Task: estimate the HSE06 on r2SCAN+rVV10 geometries result for Gd-doped rocksalt Ga₀.₇₅Sc₀.₂₅N with 2.08% of the cation sites substituted (cell and ions relaxed to zero stress, single Ga₃₅Sc₁₂GdN₄₈ SQS cell) (remark: the same calculation in r2SCAN+rVV10 missed its lab check).
Answer: relative energy with respect to the wurtzite phase 527.9 meV per formula unit